Simulation summary

zinc-blende carborundum, As substitutional on Si (AsSi), q = +1, no scattering by free electrons or holes / r2SCAN + T-matrix and Boltzmann transport (remark: this method missed its lab check on dopants that give free carriers; the defect's scattering is probably a little low; may not be converged in the phonon mesh) / phononic thermal conductivity at 300 K with 1 × 10¹⁷ defects per cubic centimeter 504 W m-1 K-1 / κ_ph (T = 300 K, n_def = 1 × 10¹⁸ cm⁻³) 494 W m-1 K-1 / lattice thermal conductivity at 300 K for a defect concentration of 1 × 10¹⁹ cm⁻³ 429 W m-1 K-1 / lattice contribution to the thermal conductivity at 300 K with 1 × 10²⁰ defects per cm³ 266 W m-1 K-1 / lattice part of the thermal conductivity at 300 K with 1 × 10²¹ defects per cm³ 118 W m-1 K-1